| Crystal | Functional | C-H distance (new bond in the second product) [Å] | C-H Mayer bond order (new bond in the second product) | Hirshfeld charge on the C in the second product [e] |
|---|---|---|---|---|
| bimolecular gas-phase abstraction step CF₃ + SiH₂I₂ → CHF₃ + SiHI₂ | ωB97X-D3(BJ) | 1.10 | 0.99 | 0.21 |